Computed values

| formula | symmetry | method | remark | result |
|---|---|---|---|---|
| HfZrSe2Te2 | P3m1 | optB88-vdW | - | density of states N(E) averaged over approximately EF ± 0.2 eV 0.167 states/eV per atom; shear modulus (VRH average) 18.48 GPa; modulus of elasticity (Hill average) 46.16 GPa; c11 91.95 GPa; c12 20.78 GPa; c13 11.42 GPa |
| Sc2ZnSnO6 | R3 | r²SCAN | without LO-TO splitting | highest Γ-point phonon frequency 650 cm-1 |